Simulation summary

Crystal & Space group & Theory & DOS near E_F (about ±0.2 eV) [states/eV per atom] \\
\hline
trigonal BaMgPd2Zn2 & P-3m1, no. 164 & r2SCAN+SOC & 0.412 \\